Q: What does ωB97M-V/SMD//B3LYP-D4 give for Si–Si bond rupture in aqueous medium with F⁻ as the etching species (silicon represented by the cluster Si(OH)3–SiH3) (6 further explicit waters, etchant at 1 mol/L, associative path) (remark: this method missed its lab check)?
A: The product-complex free energy at 25 °C, referenced to the free reactants is -98.5 kJ mol⁻¹.

Q: What does r2SCAN-D4/SMD//B3LYP-D4 give for the scission of the Si-N bond of Si(OH)3-NH2 (a Si3N4 model cluster) by OH⁻ in aqueous solution (1 further explicit water, etchant at 1 mol/L, associative path) (remark: this method missed its lab check; with so few waters the separated reactants lie too high, so the etchant seems too reactive)?
A: The product-complex free energy at 25 °C, referenced to the free reactants is -70.8 kJ mol⁻¹.

Task: estimate the LC-ωPBE-D3(BJ)/SMD//B3LYP-D4 result for the aqueous cleavage of the Si-Si bond of SiH3-SiH3 (a cluster model of silicon) by OH⁻ with N(CH3)4⁺ (3 further explicit waters, etchant at 1 mol/L, its parts already together, associative path) (remark: this method missed its lab check).
Answer: product-complex free energy at 25 °C, referenced to the free reactants -65.9 kJ mol⁻¹

Q: What does ωB97M-V/C-PCM//B3LYP-D4 give for the aqueous oxidation of the Ge-Si bond of Ge(SiH3)(OH)2-SiH3 (a cluster model of SiGe) by H2O2 (3 further explicit waters, etchant at 1 mol/L, multistep oxidation) (remark: this method missed its lab check)?
A: The product-complex free energy at 25 °C, referenced to the free reactants is -443.8 kJ mol⁻¹.

Q: What does LC-ωPBE-D3(BJ)/SMD//B3LYP-D4 give for the aqueous reaction Ti(OH)3-OSi(OH)3 + HF (Ti–O cleavage, Ti silicate cluster model) (3 further explicit waters, etchant at 1 mol/L, a path on which the metal first binds the new group) (remark: this method missed its lab check; includes the metal's uptake of water; the metal may hold too few waters; forms with a further bridge, which can be much lower, were left out)?
A: The product-complex free energy at 25 °C, referenced to the free reactants is -2.1 kJ mol⁻¹.

Q: What does PBE0-D3(BJ)/SMD//B3LYP-D4 give for the Si–N scission of a water-solvated silicon nitride cluster (SiF3-N(SiH3)2) by H3PO4 in combination with the H3O⁺ cation (3 further explicit waters, etchant at 1 mol/L, its parts already together, associative path) (remark: this method missed its lab check)?
A: The product-complex free energy at 25 °C, referenced to the free reactants is -4.8 kJ mol⁻¹.

Task: estimate the ωB97M-V/SMD//B3LYP-D4 result for the aqueous cleavage of the Si-O bond of Si(OH)3-OCH3 (a cluster model of deposited SiO2) by HF (3 further explicit waters, etchant at 1 mol/L, associative path) (remark: this method missed its lab check).
Answer: product-complex free energy at 25 °C, referenced to the free reactants -3.7 kJ mol⁻¹

Q: What does PBE0-D3(BJ)/SMD//B3LYP-D4 give for Zr-N bond breaking by aqueous H3PO4 etchant on surface-oxidized Zr nitride (surface cluster model Zr(OH)3-NH2) (3 further explicit waters, etchant at 1 mol/L, a path on which the metal first binds the new group) (remark: this method missed its lab check; includes the metal's uptake of water; the metal may hold too few waters)?
A: The product-complex free energy at 25 °C, referenced to the free reactants is -152.0 kJ mol⁻¹.

Q: What does ωB97M-V/C-PCM//B3LYP-D4 give for the scission of the Si-N bond of Si(NH2)2(OH)-NH2 (a Si3N4 model cluster) by OH⁻ in aqueous solution (3 further explicit waters, etchant at 1 mol/L, associative path) (remark: this method missed its lab check)?
A: The product-complex free energy at 25 °C, referenced to the free reactants is -40.4 kJ mol⁻¹.

Q: What does PBE0-D3(BJ)/SMD//B3LYP-D4 give for the aqueous cleavage of the Si-O bond of Si(OH)3-OAl(OH)3⁻ (a cluster model of a silicate of Al) by H3PO4 (3 further explicit waters, etchant at 1 mol/L, associative path) (remark: this method missed its lab check; includes the metal's uptake of water; the metal may hold too few waters; forms with a further bridge, which can be much lower, were left out)?
A: The product-complex free energy at 25 °C, referenced to the free reactants is -15.5 kJ mol⁻¹.

Q: What does ωB97M-V/SMD//B3LYP-D4 give for the aqueous cleavage of the Ge-Si bond of Ge(SiH3)(OH)2-SiH3 (a cluster model of SiGe) by HF2⁻ with NH4⁺ (3 further explicit waters, etchant at 1 mol/L, its parts already together, associative path) (remark: this method missed its lab check)?
A: The product-complex free energy at 25 °C, referenced to the free reactants is -27.8 kJ mol⁻¹.

Q: What does ωB97M-V/C-PCM//B3LYP-D4 give for the aqueous cleavage of the Si-O bond of Si(OH)2F-OSi(OH)3 (a cluster model of SiO2) by water (helped by acetic acid) (3 further explicit waters, etchant at 1 mol/L, associative path) (remark: this method missed its lab check)?
A: The product-complex free energy at 25 °C, referenced to the free reactants is 24.7 kJ mol⁻¹.

Q: What does PBE0-D3(BJ)/SMD//B3LYP-D4 give for the aqueous cleavage of the Si-O bond of Si(OSiH3)2(OCH3)-OSiH3 (a cluster model of SiO2) by HF with H3O⁺ (3 further explicit waters, etchant at 1 mol/L, its parts already together, associative path) (remark: this method missed its lab check)?
A: The product-complex free energy at 25 °C, referenced to the free reactants is 22.4 kJ mol⁻¹.

Task: estimate the LC-ωPBE-D3(BJ)/SMD//B3LYP-D4 result for the aqueous cleavage of the Ga-As bond of Ga(OH)2(H2O)-AsH2 (a cluster model of GaAs) by H2SO4 (3 further explicit waters, etchant at 1 mol/L, its parts already together, a path on which the metal first binds the new group) (remark: this method missed its lab check; includes the metal's uptake of water; the metal may hold too few waters).
Answer: product-complex free energy at 25 °C, referenced to the free reactants -40.2 kJ mol⁻¹

Task: estimate the PBE0-D3(BJ)/SMD//B3LYP-D4 result for the aqueous cleavage of the Mo-O bond of MoO2(OH)-OMoO2OH (a cluster model of MoO3) by HCl (3 further explicit waters, etchant at 1 mol/L, its parts already together, a path on which the metal first binds the new group) (remark: this method missed its lab check; includes the metal's uptake of water; the metal may hold too few waters; forms with a further bridge, which can be much lower, were left out).
Answer: product-complex free energy at 25 °C, referenced to the free reactants -3.9 kJ mol⁻¹

Task: estimate the LC-ωPBE-D3(BJ)/SMD//B3LYP-D4 result for the aqueous cleavage of the Ge-O bond of GeF3-OGe(OH)3 (a cluster model of GeO2) by HF with H3O⁺ (3 further explicit waters, etchant at 1 mol/L, its parts already together, associative path) (remark: this method missed its lab check).
Answer: product-complex free energy at 25 °C, referenced to the free reactants -29.6 kJ mol⁻¹

Task: estimate the PBE0-D3(BJ)/SMD//B3LYP-D4 result for F⁻-induced Ti–O bond scission in the TiO2 model cluster Ti(OH)2F-OTi(OH)3 in water (3 further explicit waters, etchant at 1 mol/L, a path on which the metal first binds the new group) (remark: this method missed its lab check; includes the metal's uptake of water; the metal may hold too few waters; forms with a further bridge, which can be much lower, were left out).
Answer: product-complex free energy at 25 °C, referenced to the free reactants -3.5 kJ mol⁻¹

Task: estimate the PBE0-D3(BJ)/SMD//B3LYP-D4 result for the scission by HF(aq) with HCl(aq) of the Si–N bond in the Si(NH2)3-NHSiH3 cluster model of SiN_x (3 further explicit waters, etchant at 1 mol/L, its parts already together, associative path) (remark: this method missed its lab check).
Answer: product-complex free energy at 25 °C, referenced to the free reactants -143.3 kJ mol⁻¹

Q: What does ωB97M-V/SMD//B3LYP-D4 give for the aqueous cleavage of the Si-H bond of Si(SiH3)(PH2)(OH)-H (a cluster model of silicon with phosphorus) by OH⁻ (3 further explicit waters, etchant at 1 mol/L, associative path) (remark: this method missed its lab check)?
A: The product-complex free energy at 25 °C, referenced to the free reactants is -89.4 kJ mol⁻¹.

Q: What does DLPNO-CCSD(T)/CBS//B3LYP-D4 plus ωB97M-V/SMD solvation give for the NH3-facilitated reaction of water with Si(OH)3-SiH3 (a silicon cluster model) that breaks the Si–Si bond in aqueous solution (3 further explicit waters, etchant at 1 mol/L, associative path) (remark: this method missed its lab check)?
A: The product-complex free energy at 25 °C, referenced to the free reactants is -85.3 kJ mol⁻¹.

Task: estimate the ωB97M-V/C-PCM//B3LYP-D4 result for the aqueous cleavage of the Ti-O bond of TiF3-OTi(OH)3 (a cluster model of TiO2) by H3PO4 (3 further explicit waters, etchant at 1 mol/L, a path on which the metal first binds the new group) (remark: this method missed its lab check; includes the metal's uptake of water; the metal may hold too few waters; forms with a further bridge, which can be much lower, were left out).
Answer: product-complex free energy at 25 °C, referenced to the free reactants 6.0 kJ mol⁻¹

Q: What does DLPNO-CCSD(T)/CBS//B3LYP-D4 plus ωB97M-V/SMD solvation give for aqueous acid attack by H3O⁺ on cluster-modeled B2O3 (B(OH)2-OB(OH)2) with hydrolytic B-O bond rupture (3 further explicit waters, etchant at 1 mol/L, associative path) (remark: this method missed its lab check; probably too high, as the hydronium must stay beside the bond)?
A: The product-complex free energy at 25 °C, referenced to the free reactants is 30.6 kJ mol⁻¹.

Task: estimate the PBE0-D3(BJ)/SMD//B3LYP-D4 result for the aqueous-phase Ge–Ge cleavage reaction of GeF3-GeH3 (a cluster model for Ge) with F⁻ (3 further explicit waters, etchant at 1 mol/L, associative path) (remark: this method missed its lab check).
Answer: product-complex free energy at 25 °C, referenced to the free reactants 1.7 kJ mol⁻¹

Q: What does PBE0-D3(BJ)/SMD//B3LYP-D4 give for the aqueous cleavage of the Si-N bond of Si(NHSiH3)2F-NHSiH3 (a cluster model of silicon nitride) by F⁻ with NH4⁺ (3 further explicit waters, etchant at 1 mol/L, its parts already together, associative path) (remark: this method missed its lab check)?
A: The product-complex free energy at 25 °C, referenced to the free reactants is -16.4 kJ mol⁻¹.

Q: What does ωB97M-V/SMD//B3LYP-D4 give for the cleavage of the Si–O bond of the borosilicate glass model cluster Si(OH)3-OB(OH)3⁻ by aqueous H3PO4 (3 further explicit waters, etchant at 1 mol/L, associative path) (remark: this method missed its lab check)?
A: The product-complex free energy at 25 °C, referenced to the free reactants is -5.8 kJ mol⁻¹.

Q: What does ωB97M-V/SMD//B3LYP-D4 give for the aqueous cleavage of the Ga-O bond of Ga(OH)2(H2O)-OSi(OH)3 (a cluster model of a silicate of Ga) by F⁻ (3 further explicit waters, etchant at 1 mol/L, a path on which the metal first binds the new group) (remark: this method missed its lab check; includes the metal's uptake of water; the metal may hold too few waters; forms with a further bridge, which can be much lower, were left out)?
A: The product-complex free energy at 25 °C, referenced to the free reactants is -15.4 kJ mol⁻¹.

Q: What does LC-ωPBE-D3(BJ)/SMD//B3LYP-D4 give for F⁻-mediated Si–N bond scission in aqueous solution at a Si(OH)-NH vertex of the Si4(NH)6 cage (silicon nitride cluster model, H on the other vertices) (3 further explicit waters, etchant at 1 mol/L, associative path) (remark: this method missed its lab check)?
A: The product-complex free energy at 25 °C, referenced to the free reactants is -52.3 kJ mol⁻¹.

Task: estimate the ωB97M-V/SMD//B3LYP-D4 result for aqueous Ga-Sb scission with H3PO4 as the etching species (Ga(OH)2(H2O)-SbH2 cluster for GaSb) (3 further explicit waters, etchant at 1 mol/L, a path on which the metal first binds the new group) (remark: this method missed its lab check; includes the metal's uptake of water; the metal may hold too few waters).
Answer: product-complex free energy at 25 °C, referenced to the free reactants -15.1 kJ mol⁻¹

Task: estimate the PBE0-D3(BJ)/SMD//B3LYP-D4 result for the cleavage of the Si–N bond of the silicon nitride cluster model Si(NHSiH3)(NH2)2-NHSiH3 by H3PO4 in aqueous solution (3 further explicit waters, etchant at 1 mol/L, associative path) (remark: this method missed its lab check).
Answer: product-complex free energy at 25 °C, referenced to the free reactants -54.2 kJ mol⁻¹

Q: What does ωB97M-V/C-PCM//B3LYP-D4 give for NH2O⁻-mediated Si–O bond scission in the SiO2 model cluster SiF3-OSi(OH)3 in water (3 further explicit waters, etchant at 1 mol/L, associative path) (remark: this method missed its lab check)?
A: The product-complex free energy at 25 °C, referenced to the free reactants is -89.3 kJ mol⁻¹.

Task: estimate the PBE0-D3(BJ)/SMD//B3LYP-D4 result for aqueous acid attack by H3O⁺ on cluster-modeled SiCN (Si(NH2)3-NHCH3) with hydrolytic Si-N bond rupture (3 further explicit waters, etchant at 1 mol/L, associative path) (remark: this method missed its lab check).
Answer: product-complex free energy at 25 °C, referenced to the free reactants -136.0 kJ mol⁻¹

Task: estimate the PBE0-D3(BJ)/SMD//B3LYP-D4 result for the aqueous cleavage of the Si-O bond of SiF3-OSiH3 (a cluster model of SiO2) by HF with HCl (3 further explicit waters, etchant at 1 mol/L, its parts already together, associative path) (remark: this method missed its lab check).
Answer: product-complex free energy at 25 °C, referenced to the free reactants 30.3 kJ mol⁻¹